First-principles data

HfSH2 (space group R3m); HSE06; calculated smallest direct gap 1.172 eV
KMg<sub>4</sub>SbBi<sub>2</sub> (space group P4/mmm, No. 123); WC; calculated smallest direct gap 0.689 eV
Cs<sub>2</sub>VOF<sub>5</sub> (space group I4mm, No. 107); r2SCAN+D3(BJ)-ATM; calculated smallest direct gap 3.316 eV
Zn<sub>2</sub>CdHgS<sub>3</sub>Se (space group Pm, No. 6), +2.4% biaxial strain in the (001) plane; GLLB-SC; calculated smallest direct gap 1.350 eV
K<sub>2</sub>MgCdP<sub>2</sub> (space group P-4m2, No. 115), on the lattice of K2MgCdAs2; r2SCANh; calculated smallest direct gap 1.704 eV
YBiO<sub>2</sub>I<sub>2</sub> (space group P4mm, No. 99); DD-PBE0; calculated smallest direct gap 3.347 eV
BaAsBS4 (space group C2/m); WC; calculated smallest direct gap 2.134 eV
ordered Ga<sub>0.5</sub>Al<sub>0.5</sub>N (space group R3m, No. 160), +1% biaxial strain in the (10-10) plane; HSE06; calculated smallest direct gap 3.725 eV